{"compound": "Sr on Si(111)", "method": "r2SCAN with HSE06 band edges", "Schottky barrier height for electrons [eV]": 0.523, "Schottky barrier height for holes [eV]": 0.596}